According to GGA-PBEsol, the (110) WMoN2 surface [Pmm2] (t_film = 5.0 Å) has a N(E) within ~0.2 eV of E_F of 0.541 states/eV per atom.

According to GGA-PBE, Ti2CN [P4/mmm] has a N(E) within ~0.2 eV of E_F of 0.309 states/eV per atom and a mean carrier speed at the Fermi energy of 6.086 10⁵ m/s.